Simulation summary

With r2SCAN meta-GGA, we obtain for CaGeNi₂ (Pmmn) an unscreened Drude plasma energy of 4.16 eV, an unscreened plasma energy (minimum over polarisation directions) of 1.38 eV, an energy of the lowest plasmon mode of 13.54 eV, a negative of the ratio of the real to the imaginary part of the permittivity at 633 nm of 0.09, a total solar absorptance of an opaque surface of 44 % and a light transmittance τv of a 10 nm layer of 33 %. With r2SCAN meta-GGA, we obtain for Pd₉TiY₂ (P4/mmm) an unscreened Drude plasma energy of 3.79 eV, an energy of the lowest plasmon mode of 9.48 eV, a total solar absorptance of an opaque surface of 46 %, a light transmittance τv of a 10 nm layer of 20 %, an energy width ΔE of the hyperbolic window of 0.00 eV and an average interband contribution to Im(ε) in the 800–2500 nm range of 14. With r2SCAN meta-GGA, we obtain for divanadium phosphide (V₂P) (P-62m) an unscreened Drude plasma energy of 1.77 eV, an unscreened plasma energy (minimum over polarisation directions) of 1.46 eV, an energy of the lowest plasmon mode of 9.96 eV, a negative of the ratio of the real to the imaginary part of the permittivity at 633 nm of 0.29, a total solar absorptance of an opaque surface of 37 % and a light transmittance τv of a 10 nm layer of 18 %. Calculations on Ga₃La₄Pt (Pmm2) with r2SCAN meta-GGA yield an unscreened Drude plasma energy of 2.21 eV, an unscreened plasma energy (minimum over polarisation directions) of 1.69 eV, an energy of the lowest plasmon mode of 12.27 eV, a negative of the ratio of the real to the imaginary part of the permittivity at 633 nm of 0.13, a total solar absorptance of an opaque surface of 43 % and a light transmittance τv of a 10 nm layer of 26 %. Calculations on Au₈MgZn₂ (C2/m) with r2SCAN meta-GGA yield an unscreened Drude plasma energy of 6.63 eV, an unscreened plasma energy (minimum over polarisation directions) of 6.21 eV, a negative of the ratio of the real to the imaginary part of the permittivity at 633 nm of 1.6, a total solar absorptance of an opaque surface of 22 %, a light transmittance τv of a 10 nm layer of 35 % and an energy width ΔE of the hyperbolic window of 0.00 eV. Calculations on SrCuAgAs2 (P4/nmm) with r2SCAN meta-GGA yield an unscreened Drude plasma energy of 4.50 eV, an unscreened plasma energy (minimum over polarisation directions) of 1.50 eV, an energy of the lowest plasmon mode of 1.93 eV, a transparency window width above the plasmon energy of 0.00 eV, a total solar absorptance of an opaque surface of 48 % and a light transmittance τv of a 10 nm layer of 42 %. With r²SCAN+rVV10, we obtain for Sb₃SrZn₃ (R-3) an unscreened Drude plasma energy of 2.63 eV, an unscreened plasma energy (minimum over polarisation directions) of 1.66 eV, an energy of the lowest plasmon mode of 13.00 eV, a total solar absorptance of an opaque surface of 63 %, a light transmittance τv of a 10 nm layer of 54 % and an energy width ΔE of the hyperbolic window of 0.00 eV. Calculations on CuPt₃ (R-3m) with r2SCAN meta-GGA yield an unscreened Drude plasma energy of 7.37 eV, an unscreened plasma energy (minimum over polarisation directions) of 5.24 eV, a negative of the ratio of the real to the imaginary part of the permittivity at 633 nm of 0.85, a total solar absorptance of an opaque surface of 23 %, a light transmittance τv of a 10 nm layer of 20 % and an energy width ΔE of the hyperbolic window of 0.00 eV.